Computed values

Compound & Case & Method & Remark & Result \\
\hline
a free-standing (001) film of 6 cation layers cut from tetragonal (P42/nmc) Hf0.5Zr0.5O2 & indexed on a 3.6 × 3.6 × 5.2 Å cell, Hf and Zr in alternate planes, 2×1 cell, bare & HSE06 on r²SCAN+rVV10 geometries & not checked against measurements; it may have no barrier to the lower form; only metastable & specific surface energy (mean of both faces) 1.30 J m-2; excess energy over the monoclinic bulk crystal (space group P21/c) 470.5 meV per cation; absolute electrostatic potential energy difference between the vacuum regions on either side of the slab 0.00 eV \\
freestanding (111)-oriented monoclinic HfO$_{2}$ (P21/c) thin film with a thickness of 8 cation layers & H$_{2}$O coverage of 4 per 49 Å² on each side & LDA on r²SCAN+rVV10 geometries & the same calculation in r2SCAN+rVV10 missed its lab check & specific surface energy (mean of both faces, relative to the crystal and free H2O at 0 K) -0.53 J m-2; total-energy change on adsorption per H$_{2}$O added to the pristine slab (negative if stabilizing) -1.652 eV \\
a free-standing (110) film of 6 cation layers cut from rutile (P42/mnm) TiO2 & 2×1 cell, bare & one-shot HSE06 on r²SCAN+rVV10 orbitals and geometries & not checked against measurements & specific surface energy (mean of both faces) 0.49 J m-2 \\
T-phase (P42/nmc) ZrO$_{2}$ (100) film with 12 layers of metal ions and vacuum on both sides & indices based on a 3.6 × 3.6 × 5.2 Å unit cell, bare surfaces & r²SCAN+rVV10 & not checked against measurements & specific surface energy (mean of both faces) 1.64 J m-2; excess energy over the monoclinic bulk crystal (space group P21/c) 380.6 meV per cation; bulk energy of the parent phase with respect to monoclinic P21/c bulk 60.9 meV per cation; absolute electrostatic potential energy difference between the vacuum regions on either side of the slab 0.01 eV \\
a free-standing (001) film of 6 cation layers cut from θ (C2/m) Al2O3 & indexed on a 11.8 × 2.9 × 5.6 Å cell, 2×1 cell, with 2 NH3 taken up on each face per 34 Å² cell & LDA on r²SCAN+rVV10 geometries & not checked against measurements & specific surface energy (mean of both faces, relative to the crystal and free NH3 at 0 K) 0.15 J m-2; energy with respect to the bulk α phase (corundum, R-3c) and gas-phase NH$_{3}$ at 0 K 155.4 meV per cation; energy of the crystal that it was cut from relative to the bulk α (corundum, R-3c) phase 127.8 meV per cation; total-energy change on adsorption per NH$_{3}$ added to the pristine slab (negative if stabilizing) -2.650 eV \\